DFT results

compound & functional & remark & thermochemical threshold energy at 0 K [eV] \\
\hline
gas-phase dissociative ionization e⁻ + AsH2(iPr) → AsH2⁺ + iPr + 2 e⁻ & PBE0-D3(BJ)//ωB97X-D3(BJ) & not checked against measurements & 11.86 \\
the gas-phase ion-pair formation e⁻ + Mo(MeCp)(CO)(NO) → Mo(CO)(NO)⁺ + MeCp⁻ + e⁻ & B2GP-PLYP-D3(BJ)//ωB97X-D3(BJ) & not checked against measurements; the double hybrid and the other functionals disagree & 11.18 \\
gas-phase ion-pair formation e⁻ + MoO2Cl2(OMe2) → MoOCl2(OMe2)⁺ + O⁻ + e⁻ & B2GP-PLYP-D3(BJ)//ωB97X-D3(BJ) & not checked against measurements & 11.92 \\
the gas-phase dissociative electron attachment e⁻ + FeOCl2 → FeOCl⁻ + Cl & PBE0-D3(BJ)//ωB97X-D3(BJ) & not checked against measurements & -0.21 \\
gas-phase dissociative electron attachment e⁻ + HfCpH → HfH + Cp⁻ & PBE0-D3(BJ)//ωB97X-D3(BJ) & not checked against measurements; a ground state's spin is unsure; a structure keeps a stray imaginary mode & 2.89 \\
gas-phase dissociative ionization e⁻ + GaH3(NHMe2) → GaH2(NHMe2)⁺ + H + 2 e⁻ & B2GP-PLYP-D3(BJ)//ωB97X-D3(BJ) & not checked against measurements & 8.79 \\
gas-phase DI channel e⁻ + AlCl(OH) → 2e⁻ + Al(OH)⁺ + Cl & B2GP-PLYP-D3(BJ)//ωB97X-D3(BJ) & not checked against measurements & 11.85 \\
the gas-phase dissociative ionization e⁻ + ZnCl(OtBu) → Zn(OtBu) + Cl⁺ + 2 e⁻ & B2GP-PLYP-D3(BJ)//ωB97X-D3(BJ) & not checked against measurements & 17.32 \\